Computed values

PdNi3 (I4/mmm) by DFT-HSE06 (remark: doubtful: the reference from which the result counts may be unsound) => heat of formation -0.1 eV atom⁻¹
YNiAl4Ga2 (R-3m) by r2SCAN+rVV10 => heat of formation -0.4 eV atom⁻¹
TaMo3Se8 (Imm2) by r2SCAN+rVV10 => heat of formation -0.8 eV atom⁻¹
CsRhS2 (R3m) by RPA@r2SCAN => heat of formation -0.9 eV atom⁻¹
La2NiSb (Pnma) by PET-OMat-S (machine-learned potential) => heat of formation -0.8 eV atom⁻¹
PbHfS3 (R-3) by DFT (LDA) (remark: doubtful: it includes the strain energy of another functional's geometry) => heat of formation -1.2 eV atom⁻¹
Cd2Hg2STe3 (P3m1) by rev-vdW-DF2 => heat of formation -0.3 eV atom⁻¹
Zr4N (Cmce) by DFT-r2SCAN => heat of formation -0.9 eV atom⁻¹
Pd3Se4 (C2/m) by MACE-MPA-0 (machine-learned potential) => heat of formation -0.3 eV atom⁻¹
Cr3Pd (Pm-3n) by DFT (LDA) => heat of formation 0.2 eV atom⁻¹
CsGeO (I4/mmm) by DFT-HSE06 (remark: doubtful: it includes the strain energy of another functional's geometry) => heat of formation -0.8 eV atom⁻¹
MgAl2GeO6 (R-3) by DFT-PBEsol => heat of formation -2.6 eV atom⁻¹
Ni2CuAuSe8 (C2/m) by DFT-r2SCAN => heat of formation -0.2 eV atom⁻¹
Mg2GdAg (I4/mmm) by DFT-HSE06 => heat of formation -0.1 eV atom⁻¹
LuSc2ZnN (P4/mmm) by DFT-HSE06 => heat of formation -1.0 eV atom⁻¹
ScAuGa (C2/m) by DFT-r2SCAN => heat of formation -0.8 eV atom⁻¹
CuSi (Immm) by PBEsol+D3(BJ) => heat of formation 0.0 eV atom⁻¹
Ba2CaTaSe6 (C2/m) by DFT-HSE06 (remark: doubtful: it includes the strain energy of another functional's geometry) => heat of formation -1.5 eV atom⁻¹
MnTiVTe4 (Cm) by PET-OMat-S (machine-learned potential) (remark: not the ground state) => heat of formation -0.4 eV atom⁻¹
Rh2CoPtAl4 (R-3m) by DFT-r2SCAN (remark: doubtful) => heat of formation -1.0 eV atom⁻¹
Ta4AuC2P (P-6m2) by DFT-PBEsol => heat of formation -0.7 eV atom⁻¹
Pb2Cd6Se7S (Cm) by DFT-PBEsol => heat of formation -0.5 eV atom⁻¹
Ac2Sc4O8IBr (I4/mmm) by DFT-r2SCAN => heat of formation -3.3 eV atom⁻¹
PbBi2HfO6 (R3) by DFT-HSE06 => heat of formation -1.8 eV atom⁻¹
CaScMg4Cu4 (P-1) by PET-OMat-S (machine-learned potential) => heat of formation -0.1 eV atom⁻¹
HfBi2 (Pnma) by MACE-MPA-0 (machine-learned potential) => heat of formation -0.1 eV atom⁻¹
Mn2IrCo2PtAl2 (Imma) by SevenNet-l3i5 (machine-learned potential) => heat of formation -0.5 eV atom⁻¹
AuAlOSe (P4/nmm) by DFT-r2SCAN (remark: doubtful: it includes the strain energy of another functional's geometry) => heat of formation -1.0 eV atom⁻¹
Ca2Sc2O5 (C2/m) by r2SCAN+rVV10 (remark: doubtful: it includes the strain energy of another functional's geometry) => heat of formation -3.6 eV atom⁻¹
Pd12AuPb3 (P4/mmm) by vdW-DF-cx (remark: doubtful: it includes the strain energy of another functional's geometry) => heat of formation -0.2 eV atom⁻¹
niobium(IV) sulfide (P63/mmc), P63/mmc before relaxation by r2SCAN+D3(BJ) => heat of formation -1.3 eV atom⁻¹; vs measured: NbS2 (phase not stated): formation enthalpy = -356 kJ/mol (298.15 K)
LaSi3 (Pm-3m) by MACE-MPA-0 (machine-learned potential) => heat of formation -0.2 eV atom⁻¹